Simulation summary

## diamond cubic Si, substitutional Pd (Pd$_\text{Si}$), charge +1, spin 1/2, about C3v symmetry, nucleus: Pd with 4 Si at 2.38 to 2.40 Å, part of the defect, 2.4 Å from the atom with the most spin
HSE06 hybrid DFT results
Voronoi spin population of the atom: 0.182 electrons
local p-channel spin population (PAW-sphere projection): 0.038 electrons
integrated d spin density inside the atomic PAW sphere: 0.038 electrons